{"compound": "Pb1 S4 Th1 Tl2", "space_group": "P2/m", "method": "r2SCAN+rVV10", "CBM effective mass [m_0]": 0.40}